Compound; Symmetry; System; Functional; Remark; Result
tetragonal CaMg2Ag2; I4/mmm, tetragonal; biaxially strained by -1% in the (100) plane; SCAN; -; mean density of states in a window of roughly ±0.2 eV centred on EF 0.457 states/eV per atom
orthorhombic HfAl5; Cmmm, orthorhombic; +2% [001] uniaxial strain, lateral dimensions fixed; TPSS; -; "mean density of states in a window of roughly ±0.2 eV centred on EF 0.546 states/eV per atom; strain energy per atom 2.820 meV atom⁻¹; uniaxial stress σ (positive in tension) 2.815 GPa"
TiBiS2; P-6m2; +3.6% shear strain between [11-20] and [0001]; SCAN; -; "mean density of states in a window of roughly ±0.2 eV centred on EF 0.275 states/eV per atom; spin polarization near the Fermi level 8.80 %; maximum spin magnetic moment on a single atom 0.698 μB"
tetragonal Pd2AgGa; I4/mmm, tetragonal; -; DFT-HSE06; -; "mean density of states in a window of roughly ±0.2 eV centred on EF 0.204 states/eV per atom; average electron speed at the Fermi level 12.21 10⁵ m/s"
anti-CdCl2-type Y2C; -; sheared by +4.5% between the [11-20] and [1-100] axes; optPBE-vdW; -; "mean density of states in a window of roughly ±0.2 eV centred on EF 0.882 states/eV per atom; average electron speed at the Fermi level 2.206 10⁵ m/s; strain energy per atom 6.820 meV atom⁻¹; shearing stress 2.138 GPa"
MgCd2Sn; P4/mmm; -; DFT-r2SCAN; -; "mean density of states in a window of roughly ±0.2 eV centred on EF 0.367 states/eV per atom; Hill shear modulus 11.74 GPa; isotropic Young's modulus in the Voigt–Reuss–Hill (VRH) scheme 32.81 GPa; elastic tensor component C11 85.27 GPa; elastic tensor component C12 36.81 GPa; elastic tensor component C13 39.41 GPa"
CsCl-type TiAl; -; -; AM05; -; "mean density of states in a window of roughly ±0.2 eV centred on EF 1.170 states/eV per atom; average electron speed at the Fermi level 2.699 10⁵ m/s"
orthorhombic HfZr2N2; Immm, orthorhombic; -; HISS+SOC; -; mean density of states in a window of roughly ±0.2 eV centred on EF 0.305 states/eV per atom
Sc2GeTe; P63/mmc; +1.2% uniaxial strain along [11-20]; DFT (LDA); -; mean density of states in a window of roughly ±0.2 eV centred on EF 0.218 states/eV per atom
tetragonal IrRh4Al5; P4/m, tetragonal; -; HSE12s+SOC; -; mean density of states in a window of roughly ±0.2 eV centred on EF 0.195 states/eV per atom
tetragonal Mg2Pd; I4/mcm, tetragonal; -; DFT (LDA); doubtful; mean density of states in a window of roughly ±0.2 eV centred on EF 0.262 states/eV per atom
tetragonal AuBO2; I-42d, tetragonal; -; SCAN+rVV10; -; mean density of states in a window of roughly ±0.2 eV centred on EF 0.402 states/eV per atom
Mg2WRh3; P4/mmm; -; r2SCAN+D3(BJ); -; mean density of states in a window of roughly ±0.2 eV centred on EF 0.571 states/eV per atom
tetragonal EuLa2Ga3; P4/mmm, tetragonal; -; DFT-HSE06; -; "mean density of states in a window of roughly ±0.2 eV centred on EF 0.490 states/eV per atom; spin polarization near the Fermi level 8.32 %; Hill shear modulus 29.68 GPa; isotropic Young's modulus in the Voigt–Reuss–Hill (VRH) scheme 73.31 GPa; elastic tensor component C11 69.19 GPa; elastic tensor component C12 35.31 GPa"
trigonal Ga2AlPSb2; P3m1, trigonal; biaxially strained by +2% in the (10-10) plane; SCAN; -; mean density of states in a window of roughly ±0.2 eV centred on EF 0.034 states/eV per atom
cubic PdAuIn2; Fm-3m, cubic; cell parameters taken from PdNiIn2; DFT-HSE06; -; "mean density of states in a window of roughly ±0.2 eV centred on EF 0.180 states/eV per atom; average electron speed at the Fermi level 15.62 10⁵ m/s"
Ni8AgAu; P2/m; -; PBEsol+SOC; -; "mean density of states in a window of roughly ±0.2 eV centred on EF 1.571 states/eV per atom; maximum spin magnetic moment on a single atom 0.664 μB; maximum absolute m_orb over all atomic sites 0.055 μB"
BaHgAsH; P4/nmm; -0.5% biaxial strain in the (001) plane; DFT-HSE06; doubtful: it relaxed to a cell whose proportions differ from the given one's by over 8%; "mean density of states in a window of roughly ±0.2 eV centred on EF 0.066 states/eV per atom; strain energy per atom 0.225 meV atom⁻¹; mean biaxial stress (tension positive) -0.345 GPa"
TiV4W; F-43m; -; DFT (LDA); -; mean density of states in a window of roughly ±0.2 eV centred on EF 1.558 states/eV per atom
hexagonal Hf4AsGaN2; P-6m2, hexagonal; cell parameters taken from Hf4AuGaN2; r2SCAN+SOC; -; mean density of states in a window of roughly ±0.2 eV centred on EF 0.342 states/eV per atom
tetragonal Ni2Cu2Sn; I4mm, tetragonal; -; DFT (LDA); -; mean density of states in a window of roughly ±0.2 eV centred on EF 0.563 states/eV per atom
IrPdCuGa; F-43m; at 5 GPa; DFT (LDA); -; "mean density of states in a window of roughly ±0.2 eV centred on EF 0.331 states/eV per atom; average electron speed at the Fermi level 5.888 10⁵ m/s"
orthorhombic HfTaWMo; Pmmm, orthorhombic; cell parameters taken from TiTaWMo; DFT (LDA); -; "mean density of states in a window of roughly ±0.2 eV centred on EF 1.111 states/eV per atom; average electron speed at the Fermi level 5.501 10⁵ m/s"
cubic HfFe4Pd; F-43m, cubic; sheared by +2.25% between the [110] and [001] axes; r2SCAN+rVV10; -; "mean density of states in a window of roughly ±0.2 eV centred on EF 0.729 states/eV per atom; spin polarization near the Fermi level -66.89 %; maximum spin magnetic moment on a single atom 2.641 μB; strain energy per atom 2.036 meV atom⁻¹; shearing stress 2.181 GPa"